ordered Hf0.25Zr0.75P in P3m1, no. 156, V_Zr^{0} defect (site 3 of 3), 32-atom simulation cell, with respect to the elemental phases
functional: OFR2
remark: doubtful: it includes the strain energy of another functional's geometry
energy of formation: 3.97 eV

Ga3PAsSb in P3m1, no. 156, V_As^{0} defect (site 1 of 2), 36-atom simulation cell, with respect to the elemental phases
functional: N12
remark: doubtful: it includes the strain energy of another functional's geometry
energy of formation: 3.23 eV

ZrPtGa2 in Pnma, no. 62, V_Pt^{0} defect, 32-atom simulation cell, with respect to the elemental phases
functional: DFT-PBEsol
energy of formation: 2.60 eV

Ti5GaSi2 in I4/mcm, neutral Ga vacancy, 32-atom cell, from the pure elements
functional: r²SCAN+D3(BJ)-ATM
remark: doubtful: it includes the strain energy of another functional's geometry
energy of formation: 4.04 eV

Ta4W3 in I4/mmm, neutral W vacancy (next to 4 Ta and 4 W), 35-atom cell, W-rich
functional: DFT-PBEsol
energy of formation: 3.94 eV

Zr2TaNbTe8 in P-3m1, no. 164, V_Te^{0} defect (site 3 of 4), 36-atom simulation cell, with respect to the elemental phases
functional: HSE06+D3(BJ)
remark: doubtful: it includes the strain energy of another functional's geometry
energy of formation: 3.19 eV

ZrSn3S7Se in P1, no. 1, V_S^{0} defect (site 1 of 7), 24-atom simulation cell, with respect to the elemental phases
functional: rVV10
energy of formation: 1.41 eV

HfPt4Se10 in P-3m1, no. 164, V_Se^{0} defect (site 3 of 5), 45-atom simulation cell, with respect to the elemental phases
functional: r²SCAN+D3(BJ)-ATM
remark: doubtful: it includes the strain energy of another functional's geometry
energy of formation: 1.97 eV

YZn2Ga2 in P4/nmm, no. 129, Ga_Zn^{0} defect (4-fold site), 30-atom simulation cell, with respect to the elemental phases
functional: DFT-PBEsol
energy of formation: -0.02 eV

LaZnAl in Pnma, no. 62, Al_Zn^{0} defect, 24-atom simulation cell, with respect to the elemental phases
functional: DFT-PBEsol
energy of formation: 0.03 eV

MgCdSeTe in Cc, neutral Xe interstitial, 32-atom cell, from the pure elements
functional: DFT-r2SCAN
energy of formation: 3.39 eV

CrPt6Cu in Fm-3m, no. 225, V_Cu^{0} defect, 32-atom simulation cell, with respect to the elemental phases
functional: BEEF-vdW
energy of formation: 1.07 eV